DFT results

At the PBEsol + Boltzmann transport with electron-phonon scattering level, rock-salt CNb (remark: the same calculation in r2SCAN missed its lab check) shows a phonon-limited electrical resistivity at 295 K of 17.9 uOhm cm and an electron mean free path at 295 K, ρλ/ρ_ph of 3.96 nm.
At the scalar-relativistic r2SCAN level, a pair of neutral Ag and I atoms in vacuum (lowest electronic state found, spin-unrestricted) shows a ⟨S²⟩ at 0.8 Å of 2.01, a ⟨S²⟩ at 0.9 Å of 0.52, a ⟨S²⟩ at 1 Å of 0.00, a ⟨S²⟩ at 1.1 Å of 0.00, a ⟨S²⟩ at 1.2 Å of 0.00 and a ⟨S²⟩ at 1.3 Å of 0.00.
According to scalar-relativistic r2SCAN, a pair of neutral N and Co atoms in vacuum (lowest electronic state found, positive if the Co end is positive) has a dipole at 0.4 Å internuclear separation of -1.80 D, a dipole at 0.45 Å internuclear separation of -0.63 D, a dipole at 0.5 Å internuclear separation of -0.50 D, a dipole at 0.6 Å internuclear separation of -1.73 D, a dipole at 0.7 Å internuclear separation of -1.99 D and a dipole at 0.8 Å internuclear separation of -1.89 D.
According to r2SCAN on r2SCAN+rVV10 geometries, one CO2 molecule in hydrogenated amorphous silicon nitride (a-SiN:H, 20 at.% H, Si44N62H26 supercell) (at one cell's lowest site, centred 2.11 Å from the nearest atom of the undisturbed glass, closest contact O to H 2.07 Å) (remark: not checked against measurements; the glass is a bond-switching model; for the intact gas, which may also react with the glass) has a solution energy (relative to the free gas, negative if bound) of 0.17 eV.
At the LAK on r2SCAN geometries level, an O atom (bonded to 1 In, 1 Ga and 1 Zn at 1.80 to 2.06 Å) in amorphous InGaZnO4 quenched at 3 K/ps (defect-free, quenched sample 2) (remark: such values missed their lab check; a learned potential made the glass) shows a ¹⁷O QCC (C_Q) of 3.70 MHz.
According to DD-RSH-CAM, C on Al's site in rhombohedral LaAlO3 in R-3c (remark: r2SCAN misplaces the host's 4f levels; a charge may not be stable; the host's gap may be too wide; this method missed its lab check) has a (+/0) donor level above the valence band of 5.08 eV, a (+/0) donor level below the conduction band of 1.31 eV, a (0/-) acceptor level above the valence band of 5.12 eV and a (0/-) acceptor level below the conduction band of 1.27 eV.
At the r2SCAN ΔSCF on HSE06 geometries level, a Zr atom (bonded to 1 H at 1.99 Å and 7 O at 2.07 to 2.44 Å; bonded to the added H; 3.6 Å into the orthorhombic Hf0.5Zr0.5O2 from the interface) at interstitial H (charge -1; 3.4 Å into the orthorhombic Hf0.5Zr0.5O2 from the interface) in a stack of orthorhombic Hf0.5Zr0.5O2(100) slab supported on non-crystalline SiO2 (remark: atoms' shifts narrowly missed their lab check; one small model of the interface; the alloy is an ordered stand-in) shows a core-level Zr 3d binding-energy shift (relative to the mean line inside the orthorhombic Hf0.5Zr0.5O2 without the defect) of -0.69 eV.
At the CCSD(T)//PBE0-D3(BJ) level, the gas-phase reaction Hf(SiH3)Cl3 → HfCl3 + SiH3 (remark: not checked against measurements) shows a bond-breaking enthalpy at 298 K of 255.1 kJ mol⁻¹.
According to r²SCAN, vacancy-mediated migration of Li in Al3Sc in Pm-3m (on Al's site, paired with a vacancy of Al) has a Bader charge on Li in the most stable configuration of 0.83 e, a local magnetic moment on Li in the most stable configuration of 0.0 μB, a relaxation volume in the lowest-energy state of 1.1 Å³, a shortest Li-Al distance in the lowest-energy state of 2.85 angstrom and a shortest Li-Sc distance in the lowest-energy state of 2.92 angstrom.
At the HSE06 on r2SCAN geometries level, an O atom (bonded to 1 In and 3 Zn; 3.95 Å from the defect) at interstitial H (charge +1; as a hydroxyl; nearest metals Zn at 2.5 Å, In at 2.6 Å, In at 2.6 Å, Zn at 2.6 Å and Zn at 2.9 Å) in a-In-Zn-O (cation ratio In:Zn = 1:1) (remark: such values missed their lab check; a learned potential made the glass; includes a lasting rearrangement of the glass) shows a ¹⁷O QCC (C_Q) of -1.65 MHz.
According to r2SCAN+rVV10, Dy-substituted AlN in the rocksalt structure (Dy cation-site fraction 8.33%) (stress-free, one quasi-random Al44Dy4N48 cell) (remark: not checked against measurements) has a cell length a of 4.137 angstrom.
According to transition-state theory on optB88-vdW//r2SCAN+rVV10, the reaction [C5H13O2Si]* + Mo(CO)6 → [C5H13O2Si]Mo(CO)5* + CO at a full inhibitor layer of trimethoxy(propyl)silane (bound by Si(nPr)(OMe)3 → SiC5H13O2* + CH2O* + ½ H2; 2.0 per nm²) on clean W(110) surface (1.48 nm² cell, gas at 10 Pa) (remark: not checked against measurements; an unconfirmed saddle; with estimated vibrations) has a log10 of the first-order rate constant for reaction of the adsorbed species, in s⁻¹, at 250 °C of -5.3.